formula	symmetry	system	functional	remark	result
Cu$_3$Al	Pmmn, no. 59	suspended 0.49 nm diameter [010]-oriented nanowire, 8-atom periodic unit of composition Al$_2$Cu$_6$, a shorter than b, T = 300 K, axial transport	RPBE on rescaled r2SCAN geometries	not checked against measurements; very sensitive to the Fermi level; run without spin, though it may be magnetic	ballistic Landauer conductance 2.62 G₀; conductance per unit cross-section in the ballistic limit 1.03 ×10¹⁵ S/m²; ballistic conductance per unit area relative to bulk 1.08; σ/σ$_{bulk}$ (same constant τ) 1.03
bare (0001) face of beta-Si$_3$N$_4$	-	surface N atom (bonded to 2 Si, and to C of the adsorbate; 0.3 Å below the adsorbate-free surface's top heavy atom) beside reacted hexafluorobutadiene (split into C2F3 (on N and Si), C2F2 (on N and Si) and F (on Si)), at a coverage of 0.67/nm²	PBEsol ΔSCF on r2SCAN+rVV10 geometries	its lab check passed, but had no case like this; the surface is metastable, as it has a lower form; other products may be lower	N 1s core-level binding energy (CLBE, from the surface's pre-adsorption vacuum level, aligned to one measured peak) 404.16 eV; N 1s binding energy shift relative to the substrate peak 1.34 eV
heavily Si-doped α-Ga$_2$O$_3$ (R-3c), [Si] = 6.5×10²⁰ cm⁻³ (1.56% of Ga sites)	-	periodic dopants in charge state q = 0, undoped lattice parameters from r2SCAN, w/o SOC	TASK on r2SCAN geometries	not checked against measurements	Fermi energy referenced to the CBM (RBA, dopant-free host, same electron density) 0.822 eV; density of states at the Fermi energy for a rigid-band model of the pristine host with equal electron density 1.4e+21 per eV per cm³
zircon-type hafnium silicate	-	substitutional Cu on the Hf site (Cu$_\text{Hf}$), net magnetization 2 μB (q = -1), 1 μB (q = -2)	HSE06 + one-dimensional multiphonon theory	the carrier changes its orbital on the way; from an extrapolated curve; other routes probably dominate; such values missed their lab check badly, and real capture can be far faster	hole capture cross-section σ$_p$ at 300 K via direct multiphonon emission, defect charge q = -2 before capture 8e-19 cm²; hole capture cross-section σ$_p$ at 150 K via direct multiphonon emission, defect charge q = -2 before capture 1.3e-18 cm²; hole capture cross-section σ$_p$ at 450 K via direct multiphonon emission, defect charge q = -2 before capture 5.7e-19 cm²; C$_p$ (300 K, direct multiphonon capture, defect charge q = -2 before capture) 4.9e-12 cm³/s; activation energy of the hole capture cross section near 300 K for charge state -2 -0.02 eV
zinc-blende InP	F-43m	Na on In's site, net spin 0 μB at charge 0 and 1 μB at charge -1	HSE06 hybrid DFT	the spin is unsure; one vibration describes it poorly; such values missed their lab check	ħΩ (charge 0, 0/-1 configuration coordinate) 30 meV; ħΩ (charge -1, 0/-1 configuration coordinate) 25 meV
rupture of the Hf-O bond in Hf(OH)$_3$-OTi(OH)$_3$, a doped or mixed HfO$_2$ cluster model, by H$_3$PO$_4$ (aq)	-	3 additional explicit H₂O, etchant at 1 mol L⁻¹, path starting with binding of the new group at the metal center	ωB97M-V/SMD//B3LYP-D4	this method missed its lab check; includes the metal's uptake of water; the metal may hold too few waters; forms with a further bridge, which can be much lower, were left out	ΔE‡_el (separated reactants → TS1, Hf-O bond formation) -149.5 kJ/mol; relative electronic energy of TS2 (H transfer, separated reactants as zero) -149.6 kJ/mol; electronic energy of the second reaction intermediate referenced to the free reactants (before bond cleavage, metal bearing a new non-water ligand) -194.8 kJ/mol; relative electronic energy of TS3 (Hf-O scission, separated reactants set to zero) -142.3 kJ/mol
HfN (hafnium nitride)	Fm$\bar{3}$m, no. 225	Pt substituting for Hf at the cation-centred (111) coherent twin boundary	PBEsol on r2SCAN geometries	not checked against measurements; the reference site may not be converged; a lower structure may be missing	segregation energy at the site closest to the fault plane (negative = bound) -0.027 eV; segregation energy E$_{seg}$ on the site near the fault with the lowest r2SCAN energy, which this method does not place lowest, negative when bound 0.192 eV
the reaction SiClOCH3* → SiOCH3* + Cl* on Si-terminated HfSi(210) (axes b < c < a)	-	-	harmonic transition-state theory on rev-vdW-DF2	this method missed its lab check on barriers	lg(k$_{fwd}$/s⁻¹) at 200 °C 12.2; lg(k$_{fwd}$/s⁻¹) at 300 °C 12.3; lg(k$_{fwd}$/s⁻¹) at 400 °C 12.4; log10(k$_{rev}$/s⁻¹) at 300 °C, per site at unit coverages 10.2